Q: What does rVV10+SOC give for Au6Ag2Zn3 (C2/m)?
A: The atomic volume is 17.3 Å³ per atom.

Task: estimate the r2SCAN-L result for a freestanding sheet of W2SeTe3 (Pm) (4 layers) (remark: doubtful).
Answer: E_vac − E_F 4.39 eV

Q: What does DFT-r2SCAN give for a (10-10) film of Mn3Cu4Ge2 (about 12 Å thick (on the ordered crystal's own axes), with Ni for the outermost Cu)?
A: The E_vac − E_F is 4.41 eV.

Q: What does DFT-PBEsol give for TaRh2Ni(100) (I4/mmm) (7.7 Å film)?
A: The density of states N(E) averaged over approximately E_F ± 0.2 eV is 0.883 states/eV per atom.

Task: estimate the r2SCAN+D3(BJ)-ATM result for a neutral C interstitial in Zr8NO3 (C2/m) (36-atom cell, from the pure elements).
Answer: E_f -1.35 eV

Task: estimate the PET-OMat-S (machine-learned potential) result for V4Co5 (I4/mmm).
Answer: incompressibility 215 GPa

Task: estimate the DFT-PBEsol result for the (100) surface of orthorhombic YFeO3 (Pnma) (11.1 Å film).
Answer: net spin moment 0.66 μ_B/atom

Task: estimate the PET-OMat-S (machine-learned potential) result for SrCaCuN (Cmcm).
Answer: incompressibility 43 GPa

Q: What does DFT (LDA) give for neutral antisite Bi on the Sb sublattice (site 2 of 4) in Bi2Sb4SeTe8 (P3m1) (45-atom cell, from the pure elements) (remark: doubtful: it includes the strain energy of another functional's geometry)?
A: The E_f is -0.36 eV.

Q: What does DFT-HSE06 give for ScZrTiNbC4 (Imma)?
A: The density of states N(E) averaged over approximately E_F ± 0.4 eV is 0.125 states/eV per atom and the excess enthalpy over a mechanical mixture of Imma ScZr2NbC4 and Imma ScTi2NbC4 is 42.84 meV per atom.

Q: What does MS0 give for the (11-20) surface of RhAl3 (P63/mmc) (10.6 Å film)?
A: The density of states N(E) averaged over approximately E_F ± 0.2 eV is 0.296 states/eV per atom.

Q: What does DFT-r2SCAN give for the (010) surface of Sc2NO (C2/c) (12.5 Å film)?
A: The surface energy σ is 2.53 J/m^2.

Q: What does optB88-vdW give for a Pb substitutional on Sc (site 4 of 4) in YSc4AlN6 (Pm) (1 in 16) (remark: doubtful: it includes the strain energy of another functional's geometry)?
A: The substitutional energy is 7.40 eV.

Q: What does r2SCAN+rVV10 give for a neutral Fe vacancy (site 2 of 3) in Fe3Co (I4/mmm) (32-atom cell)?
A: The density of states N(E) averaged over approximately E_F ± 0.4 eV is 0.477 states/eV per atom, the spin polarization around the Fermi energy is -45.97 %, the net spin magnetisation per cell is 76.04 Bohr magnetons and the largest single-site spin moment (m_max) is 2.921 Bohr magnetons.

Q: What does DFT-HSE06 give for MgScInS4 (Imma)?
A: The a is 7.524 angstrom, the lattice parameter b is 7.564 angstrom and the unit-cell edge length c is 10.71 angstrom.

Q: What does r2SCAN+D3(BJ) give for neutral antisite Te on the S sublattice (site 1 of 2) in Mo3S3SeTe2 (Cm) (36-atom cell)?
A: The mean outward displacement of first-shell atoms from the defect site is 0.057 angstrom and the maximum host-atom displacement Δr_max is 0.092 angstrom.

Q: What does DFT (LDA) give for As substituting for Al in AlB2 (P6/mmm) (1 in 18) (remark: doubtful: it includes the strain energy of another functional's geometry)?
A: The substitutional energy is 3.21 eV.

Q: What does PBEsol+DMFT give for Rh2Pt7 (P-31m)?
A: The largest local d moment surviving at long times in the paramagnet is 0.275 Bohr magnetons and the max. d-shell μ_inst is 1.317 Bohr magnetons.

Q: What does DFT-HSE06 give for a Cd substitutional on Mg (next to 4 In and 8 Mg) in Mg6InAl (P4/mmm) (1 in 24)?
A: The density of states N(E) averaged over approximately E_F ± 0.4 eV is 0.361 states/eV per atom.

Q: What does DD-RSH-CAM give for a neutral S monovacancy (site 2 of 5) in Zr2Sn2PtS10 (P-3m1) (45-atom cell)?
A: The theoretical maximum gap around the Fermi energy is 0.510 eV and the theoretical HOMO-LUMO energy gap ΔE_HL is 0.510 eV.

Task: estimate the DFT-HSE06 result for W3ReSe8 (Imm2).
Answer: density of states N(E) averaged over approximately E_F ± 0.4 eV 0.168 states/eV per atom

Task: estimate the DFT-r2SCAN result for the (010) surface of Gd2B3C2 (Cmmm) (13.6 Å film).
Answer: net spin moment 2.08 μ_B/atom

Task: estimate the DFT-r2SCAN result for a P substitutional on B (site 1 of 5) in magnesium heptaboride (C2/m) (1 in 56).
Answer: substitutional energy 3.54 eV

Q: What does DFT-PBEsol give for Mg4Pt3(0001) (R-3m) (14.1 Å film)?
A: The E_vac − E_F is 3.33 eV.

Task: estimate the DFT-HSE06 result for In2BiTe(001) (Cmcm) (6.1 Å film).
Answer: theoretical band gap 0.00 eV

Task: estimate the DFT-HSE06 result for La3Rh2In3 (P31m).
Answer: density of states N(E) averaged over approximately E_F ± 0.4 eV 0.595 states/eV per atom

Task: estimate the DFT-PBEsol result for Eu substituting for Sr in Sr2Ag3AlSn4 (C222) (1 in 6).
Answer: substitutional energy 0.01 eV

Q: What does DFT-r2SCAN give for La2PTe (R3m)?
A: The density of states N(E) averaged over approximately E_F ± 0.4 eV is 0.498 states/eV per atom.

Q: What does SOGGA give for a P substitutional on Te (2-fold site) in gallium sesquitelluride (I4_1md) (1 in 18) (remark: doubtful: the moment doesn't fit the electron count, so bands are partly filled on this k-mesh)?
A: The net spin magnetisation per cell is 0.769 Bohr magnetons and the largest single-site spin moment (m_max) is 0.251 Bohr magnetons.

Task: estimate the DFT-r2SCAN result for a (110)-oriented film of TiCoNiCu (about 8 Å thick) (remark: doubtful: the cells may be in different spin or electronic states, so their differences needn't come from the stated change).
Answer: E_vac − E_F 4.52 eV

Q: What does DFT-PBEsol give for CrMo2Co5 (Cmmm)?
A: The density of states N(E) averaged over approximately E_F ± 0.4 eV is 1.044 states/eV per atom, the spin polarization around the Fermi energy is -1.30 %, the polycrystalline shear modulus in the Voigt-Reuss-Hill approximation is 143.5 GPa, the VRH-averaged elastic modulus E is 368.5 GPa, the largest single-site spin moment (m_max) is 0.356 Bohr magnetons and the Hill-averaged Poisson ratio is 0.284.

Q: What does BLYP give for MgMnIn4Se8 (R3m) (remark: not the ground state)?
A: The density of states N(E) averaged over approximately E_F ± 0.4 eV is 0.141 states/eV per atom, the spin polarization around the Fermi energy is 69.12 % and the largest single-site spin moment (m_max) is 4.198 Bohr magnetons.